At the PBEsol level, a Mo atom occupying a Pt lattice site in A15 PtTi$_{3}$ (1-in-8 replacement) shows an average DOS within approximately ±0.4 eV of the Fermi level of 1.254 states/eV per atom. At the HSE06 level, ZnTi$_{3}$CN (P-3m1) shows an average DOS within approximately ±0.4 eV of the Fermi level of 0.311 states/eV per atom.